Computed values

## amorphous In-Ga-Zn oxide (In:Ga:Zn = 4:2:3), In atom (bonded to 5 O; 2.60 Å from the defect) at an O vacancy holding two H (charge 0; as two H on metals; the missing O was bonded to 1 In, 1 Ga and 2 Zn; nearest metals Ga at 1.6 Å, Zn at 1.9 Å, In at 2.5 Å, Zn at 2.7 Å and Zn at 3.4 Å)
r²SCAN results
remark: such values missed their lab check, which had only other elements; a learned potential made the glass
C_Q (e²qQ/h) of ¹¹⁵In: 157 MHz
electric-field-gradient (EFG) asymmetry η: 0.18

## amorphous In-Ga-Zn oxide (In:Ga:Zn = 3:2:1), In atom (bonded to 5 O; 3.75 Å from the defect) at an O vacancy holding one H (charge +1; as H on metal; the missing O was bonded to 4 In; nearest metals In at 2.0 Å, In at 2.2 Å, In at 2.2 Å, In at 2.3 Å and Ga at 3.3 Å)
HSE06 on r2SCAN geometries results
remark: such values missed their lab check, which had only other elements; a learned potential made the glass
C_Q (e²qQ/h) of ¹¹⁵In: 270 MHz

## amorphous In-Ga-Zn oxide (In:Ga:Zn = 3:1:1), In atom (bonded to 5 O; to 6 O without the defect; 2.27 Å from the defect) at an O vacancy (charge +2; the missing O was bonded to 2 In and 1 Ga; nearest metals Ga at 2.1 Å, In at 2.2 Å, In at 2.3 Å, In at 3.1 Å and Zn at 3.4 Å)
r²SCAN results
remark: such values missed their lab check, which had only other elements; a learned potential made the glass
C_Q (e²qQ/h) of ¹¹⁵In: -195 MHz
electric-field-gradient (EFG) asymmetry η: 0.81

## am-In₂O₃, In atom (bonded to 5 O at 2.00 to 2.33 Å), defect-free, melt-quenched sample 5
HSE06 on r2SCAN geometries results
remark: such values missed their lab check, which had only other elements; a learned potential made the glass
C_Q (e²qQ/h) of ¹¹⁵In: -255 MHz

## amorphous indium zinc oxide with an atomic In:Zn ratio of 2:1, In atom (bonded to 6 O at 2.17 to 2.33 Å), defect-free, melt-quenched sample 4
HSE06 on r2SCAN geometries results
remark: such values missed their lab check, which had only other elements; a learned potential made the glass
C_Q (e²qQ/h) of ¹¹⁵In: -158 MHz

## amorphous indium zinc oxide with an atomic In:Zn ratio of 1:3, In atom (bonded to 6 O; to 5 O without the defect; 2.75 Å from the defect) at interstitial H (charge -1; as a hydroxyl; nearest metals Zn at 2.4 Å, Zn at 2.7 Å, Zn at 2.7 Å, In at 2.8 Å and In at 2.9 Å)
HSE06 on r2SCAN geometries results
remark: such values missed their lab check, which had only other elements; a learned potential made the glass; it may ionize in a larger cell; metals trap two of the electrons, and in HSE06 such forms are almost never as stable as charge +1; includes a lasting rearrangement of the glass
C_Q (e²qQ/h) of ¹¹⁵In: 98 MHz

## amorphous phase of In-Ga-Zn-O with 2:1:3 cation stoichiometry, In atom (bonded to 6 O at 2.09 to 2.39 Å), defect-free, melt-quenched sample 3
HSE06 on r2SCAN geometries results
remark: such values missed their lab check, which had only other elements; a learned potential made the glass
C_Q (e²qQ/h) of ¹¹⁵In: -211 MHz

## amorphous phase of In-Ga-Zn-O with 4:1:1 cation stoichiometry, In atom (bonded to 5 O and 1 H; to 6 O without the defect; 1.84 Å from the defect) at interstitial H (charge -1; as H on metal; nearest metals Zn at 1.8 Å, In at 1.8 Å, Zn at 3.2 Å, Ga at 3.4 Å and Ga at 3.7 Å)
HSE06 on r2SCAN geometries results
remark: such values missed their lab check, which had only other elements; a learned potential made the glass; usually not the lowest form at this charge; includes a lasting rearrangement of the glass
C_Q (e²qQ/h) of ¹¹⁵In: 200 MHz